Calculated properties

At the SevenNet-l3i5 (machine-learned potential) level, Ir1 Ni1 Ta1 Zn1 [#119] shows an incompressibility of 204 GPa.